First-principles data

We ran HSE06 hybrid DFT on LaRu2SiAs (space group I4mm) (at 4 GPa) and found that its calculated E_gap is 0.0 eV.

When Pt1 S1 Si1 (space group Pca21, no. 29) is calculated with HSE06 hybrid DFT, the calculated E_gap is 1.8 eV.

When rubidium lithium bismuth antimonide (Rb4Li2BiSb) (space group Amm2, no. 38) (uniaxially strained by +3% along [001]) is calculated with TPSS, the calculated E_gap is 0.7 eV.

When Ca2 Li1 P1 Se1 (space group P4/mmm, no. 123) ((001) biaxial strain, ε = -4.5%) is calculated with evGW0@r2SCAN, the calculated E_gap is 2.8 eV.

When intermetallic Zr8CuAgGa2 (space group P422, no. 89) is calculated with HISS, the calculated E_gap is 0.0 eV.

When yttrium indium tin carbide (Y6InSnC2) (space group Fm-3m, no. 225) is calculated with HSE06 hybrid DFT, the calculated E_gap is 0.0 eV.

When Be2 N3 Sb1 (space group Cmc21, no. 36) is calculated with GW (G0W0 from r2SCAN), the calculated E_gap is 3.4 eV.

When intermetallic Ta2Al (space group Fmmm, no. 69) (lattice parameters set to Mo2Al values) is calculated with HSE06 hybrid DFT, the calculated E_gap is 0.0 eV. As measured, unstrained Ta2Al (P42/mnm) has a band gap of 0 eV (metallic, no gap).